r²SCAN gives a (100) film of BaYb2NiO5 (about 7 Å thick, with Pt for the outermost Ni) (remark: 4f moments left out) a highest spin magnetic moment among all atomic sites of 1.525 Bohr magnetons.
LDA gives La3Pd2NiSn3 (P31m) a N(E) within ~0.4 eV of E$_F$ of 0.429 states/eV per atom.
TASK gives calcium orthogermanate (Fddd, #70) a calculated widest band gap in the vicinity of the Fermi level of 5.868 eV and a calculated energy separation between the highest filled and lowest empty states of 5.868 eV.
HSE06 predicts that Ta substituting for V in D022 VPd3 (I4/mmm) (1 in 8) (remark: doubtful) has a net μ$_{spin}$ per cell of 14.19 Bohr magnetons.
HSE06 gives Co4Al3Si (R3) (remark: doubtful: it includes the strain energy of another functional's geometry) a mixing enthalpy with respect to P213 CoSi and P213 CoAl of -7.756 meV per atom.
HSE03 predicts that a slab cut parallel to the (0001) plane of CaAu$_3$Zn$_3$ (approximately 10 Å thick, indexed in the ordered unit cell, with Sr on the outermost Ca sites) has a work function Φ of 2.8 eV.
vdW-DF-cx gives the (100) surface of Pt4Ag (C2/m) (12.2 Å film) a calculated bandgap energy of 0.0 eV.
optPBE-vdW gives GeSi$_2$(110) surface (I4$_1$/amd, #141) (H-terminated 9.6 Å slab) a VBM depth below vacuum of 5.2 eV.
r2SCAN+rVV10 predicts that a Ta dopant on a Zr site (Ta$_{\mathrm{Zr}}$) (next to 3 C and 3 N) in Zr$_2$TiCN$_2$ (P3m1, #156) (1 in every 8 substituted) (remark: doubtful: it includes the strain energy of another functional's geometry) has an energy of substitution of 1.1 eV.
HSE06 predicts that CrSi2-type niobium digermanide(0001) surface (11.3 Å thick) has a N(E) within ~0.2 eV of E$_F$ of 0.557 states/eV per atom.
AM05 predicts that Fe$_3$Pt$_4$Ni$_2$(100) surface (C2/m, #12) (11.8 Å thick) (remark: doubtful: it includes the strain energy of another functional's geometry) has a surface energy of 2.7 J/m2.
HSE03 predicts that Zr$_3$FeCu(100) surface (C2/m, #12) (7.8 Å thick) has a N(E) within ~0.2 eV of E$_F$ of 0.835 states/eV per atom.
r²SCAN gives a neutral Rh vacancy (V$_{\mathrm{Rh}}$) in PdRh$_2$S$_4$ (I4$_1$/amd, #141) (relative to the pure elements, supercell of 28 atoms) an E$_{form}$ of 3.0 eV.
r²SCAN predicts that NaLiBe$_2$Sb$_2$ (P4mm, #99) has a mixing enthalpy with respect to P4/nmm NaBeSb and P4/nmm LiBeSb of 15.93 meV per atom.
HSE06 gives a Sb dopant on a Ru site (Sb$_{\mathrm{Ru}}$) (site 2 of 3) in Ca$_2$Ru$_3$O$_8$ (P1, #1) (1 in every 6 substituted) (remark: doubtful: it includes the strain energy of another functional's geometry) an energy of substitution of -1.7 eV.
r2SCAN+SOC gives an In dopant on a Ge site (In$_{\mathrm{Ge}}$) (next to 2 Ir and 2 Ni) in La$_2$Ni$_3$IrGe$_4$ (Cmm2, #35) (1 in every 12 substituted) a N(E) within ~0.4 eV of E$_F$ of 0.650 states/eV per atom.